First-principles data

| Crystal | Symmetry | Method | Mean Lu–neighbor distance (10 nearest neighbors) [angstrom] | Mean La–neighbor distance (10 nearest neighbors) [angstrom] |
|---|---|---|---|---|
| Co2La3LuSn5 | Cm, monoclinic | DFT-r2SCAN | 3.259 | 3.349 |